Compound; Symmetry; System; Theory; Volume [Å³ per atom]
sodium silver gold arsenide (NaAgAuAs); Amm2, orthorhombic; periodic 1/1 multilayer; DFT (PBE); 20.5